crystal & symmetry & method & result \\
\hline
ZrCoGe$_2$ & P4/nmm, tetragonal & SevenNet-0 (machine-learned potential) & shear modulus (Hill average) 41.34 GPa; Young's modulus (Hill average) 109.0 GPa; elastic constant C11 144.9 GPa; elastic constant C12 101.7 GPa; elastic constant C13 67.67 GPa; elastic constant C33 142.7 GPa \\
Ba$_2$MgMnO$_6$ & Fm$\bar{3}$m, cubic & CHGNet 0.3.0 (machine-learned potential) & shear modulus (Hill average) 41.79 GPa; Young's modulus (Hill average) 110.5 GPa; elastic constant C11 152.6 GPa; elastic constant C12 79.48 GPa; elastic constant C44 45.68 GPa; Poisson's ratio (Hill average) 0.323 \\
Ba$_3$Bi$_2$N$_7$ & I4/mmm, tetragonal & MACE-MPA-0 (machine-learned potential) & shear modulus (Hill average) 25.40 GPa; Young's modulus (Hill average) 67.94 GPa; elastic constant C11 114.4 GPa; elastic constant C12 46.78 GPa; elastic constant C13 37.19 GPa; elastic constant C33 159.6 GPa \\
Fe$_5$Co$_3$ & I4/mmm, tetragonal & EAM (force field) & shear modulus (Hill average) 71.81 GPa; Young's modulus (Hill average) 190.6 GPa; elastic constant C11 320.6 GPa; elastic constant C12 67.60 GPa; elastic constant C13 163.2 GPa; elastic constant C33 222.3 GPa \\
AgIn3Sb2Te2 & P-4m2 & r2SCAN & shear modulus (Hill average) 17.66 GPa; Young's modulus (Hill average) 46.71 GPa; elastic constant C11 73.65 GPa; elastic constant C12 24.02 GPa; elastic constant C13 35.78 GPa; elastic constant C33 56.97 GPa \\
PdAg & Pmmn & MACE-MPA-0 (machine-learned potential) & shear modulus (Hill average) 40.33 GPa; Young's modulus (Hill average) 108.4 GPa; Poisson's ratio (Hill average) 0.344; longitudinal speed of sound in a polycrystal 3.981 km/s; transverse speed of sound in a polycrystal 1.940 km/s; elastic Debye temperature 254.4 K \\
Hf$_2$MnCo$_3$ & R$\bar{3}$m, rhombohedral & PET-OMat-S (machine-learned potential) & shear modulus (Hill average) 69.57 GPa; Young's modulus (Hill average) 182.9 GPa; elastic constant C11 273.7 GPa; elastic constant C12 108.9 GPa; elastic constant C13 113.6 GPa; elastic constant C33 260.5 GPa \\
CaAsO$_3$ & R$\bar{3}$, rhombohedral & PBEsol & shear modulus (Hill average) 47.01 GPa; Young's modulus (Hill average) 128.1 GPa; elastic constant C11 268.0 GPa; elastic constant C12 128.8 GPa; elastic constant C13 93.96 GPa \\
MoIrCu$_4$ & F$\bar{4}$3m, cubic & PET-OMAD-S (machine-learned potential) & shear modulus (Hill average) 86.63 GPa; Young's modulus (Hill average) 230.1 GPa; elastic constant C11 350.1 GPa; elastic constant C12 159.4 GPa; elastic constant C44 81.26 GPa; Poisson's ratio (Hill average) 0.328 \\
HfScLiCuSn$_4$ & Pmm2, orthorhombic & PET-OMat-S (machine-learned potential) & shear modulus (Hill average) 37.47 GPa; Young's modulus (Hill average) 95.85 GPa; Poisson's ratio (Hill average) 0.279; longitudinal speed of sound in a polycrystal 3.978 km/s; transverse speed of sound in a polycrystal 2.202 km/s; elastic Debye temperature 266.2 K \\
SrWO$_4$ & I4$_1$/amd, tetragonal & PBEsol & shear modulus (Hill average) 22.18 GPa; Young's modulus (Hill average) 59.92 GPa; elastic constant C11 128.2 GPa; elastic constant C12 25.28 GPa; elastic constant C13 38.45 GPa \\
Ba$_3$SrZn$_3$Cl$_{14}$ & P31m, trigonal & SevenNet-l3i5 (machine-learned potential) & shear modulus (Hill average) 10.87 GPa; Young's modulus (Hill average) 29.18 GPa; elastic constant C11 40.64 GPa; elastic constant C12 25.19 GPa; elastic constant C13 25.01 GPa; elastic constant C33 45.28 GPa \\